First-principles data

Ti4InSiC2(11-20) surface (P-6m2), 7.7 Å thick | hybrid DFT (HSE06) | calculated E_g 0.0 eV
LuScHfO5 (Cmc21) | HISS+SOC | calculated width of the largest electronic gap close to E_F 7.144 eV | calculated E_gap (HOMO-LUMO) 7.144 eV
YCo2Ge2(100) surface (P4/nmm), 4.0 Å thick | DFT (r2SCAN) | surface energy σ 1.5 J/m^2
IrF4 (Fdd2), (010) surface, 11.9 Å film | DFT (PBEsol) | magnetic moment 0.4 Bohr magnetons per atom
Zn6S3Se2Te (P3m1), Li dopant on a Zn site (site 4 of 6), site fraction 1/18 | DFT (r2SCAN) | unit-cell edge length a 3.938 Å | lattice constant c 19.63 Å | average bond length at the dopant site (4 nearest neighbors) 2.434 Å | relative variation of the volume per atom -0.248 %
Hf7ZrN8 (P-1) | hybrid DFT (HSE06) | density of states within about 0.4 eV of the Fermi energy 0.274 states/eV per atom
Nb3Ru(010) surface (Immm), 9.0 Å thick | DFT (PBEsol) | surface energy σ 2.5 J/m^2
ZnGeO3 (Pnma) | PBEsol+U | calculated width of the largest electronic gap close to E_F 2.311 eV | calculated E_gap (HOMO-LUMO) 2.311 eV
Sb2O3 (Pccn), (001) surface, 10.8 Å film | DFT (PBEsol) | VBM depth below vacuum 5.4 eV
TiMo3C2N2 (P3m1), neutral Ti on the Mo site (site 1 of 3), 32-atom supercell, elemental reference states | hybrid DFT (HSE06) (remark: doubtful: it includes the strain energy of another functional's geometry) | E_form -1.1 eV
Sr2FeAs2O6 (C2/m), neutral O interstitial, 33-atom cell | HISS | calculated E_gap (HOMO-LUMO) 4.079 eV | net spin magnetisation per cell 12 μ_B | largest on-site spin moment 3.567 μ_B
Ga5P2As2Sb (Cm) | DFT (PBEsol) | volume per atom 23 Å³ per atom
Ca3ZnAl3Sn2 (P-62m) | PET-OMat-S (machine-learned potential) (remark: without LO-TO splitting) | ω_max(Γ) 239 cm⁻¹
BaGa (P63/mmc), neutral Ga vacancy defect, supercell size: 24 atoms | hybrid DFT (HSE06) (remark: doubtful) | density of states within about 0.4 eV of the Fermi energy 0.659 states/eV per atom
Mg2Cd2Se3Te (C2), Cu substituting for Cd, 12.5% Cu | PBEsol+SOC | net spin magnetisation per cell 0.910 μ_B | largest on-site spin moment 0.217 μ_B | maximum magnitude of the site-projected orbital moment 0.029 μ_B
V7Rh (I4/mmm) | DFT (PBEsol) | lowest optical phonon frequency at Γ (imaginary shown as negative) 161.3 cm⁻¹
Ca3Ga2Ge2 (Immm) | r2SCAN+SOC (remark: doubtful: it includes the strain energy of another functional's geometry) | ΔH_f -0.7 eV/atom
Ru2Co2NiAl5(11-20) surface (R-3m), 6.1 Å thick | hybrid DFT (HSE06) | electron work function 4.7 eV
IrNi2Sb6 (P-31m), (10-11) surface, 11.3 Å film | DFT (PBEsol) | electron work function 4.6 eV
Zr2NiAsP (P63/mmc), neutral P on the As site, supercell size: 30 atoms | DFT (PBEsol) | density of states within about 0.4 eV of the Fermi energy 0.264 states/eV per atom
Mn3Cu4Ge2, (10-10) film, about 12 Å thick (on the ordered crystal's own axes), with Pd for the outermost Cu | DFT (r2SCAN) | electron work function 4.5 eV
Sc3Pd2Ni(10-10) surface (P-3m1), 11.8 Å thick | DFT (PBEsol) | density of states within about 0.2 eV of the Fermi energy 0.725 states/eV per atom
HgSnAs2 (I-42d), neutral As on the Hg site, 32-atom supercell, elemental reference states | DFT (PBEsol) | E_form 1.3 eV
MgCd2ZnSe4 (P-42m), neutral Cd self-interstitial, 32-atom supercell, elemental reference states | optB86b-vdW (remark: doubtful: it includes the strain energy of another functional's geometry) | E_form 2.1 eV